According to r2SCAN, Zr3Ni2PdZn3 in P-62m has a shortest Pd–Zn distance of 2.56 Å, a shortest Ni–Zn distance of 2.57 Å and a shortest Zr–Ni distance of 2.72 Å.